r2SCAN+U run on Ba3NiRuSbO9 (P-3m1) finished: energy above hull = 0.0 meV/atom, density = 6.66 g/cm³, formation energy with spin-orbit coupling = -2.252 eV/atom
r2SCAN run on Pd2Bi2Te (Cmc21, no. 36) finished: states at Fermi level with spin-orbit coupling = 0.39 per eV per atom